compound	case	functional	remark	spin-up areal resistance [fΩ m²]	spin-down RA product [fΩ m²]
manganese substituted for nickel at the (011) twin boundary in MnP-structured NiSi	solute coverage 3.01 atoms/nm²	r2SCAN + Landauer transport	this method missed its lab check on pure metals' clean boundaries; the functionals differ widely on the added resistance; what a magnetic solute adds depends strongly on the functional; the functionals differ on the solute's moment; may not be converged	4.57	4.11
Co at the Σ9 (114)[1-10] symmetric tilt grain boundary in fcc Rh	substituting for Rh, 3.26 solute atoms per nm²	PBEsol + Landauer transport	the same calculation in r2SCAN missed its lab check on pure metals' clean boundaries; the functionals differ widely on the added resistance; what a magnetic solute adds depends strongly on the functional; may not be converged	0.905	0.917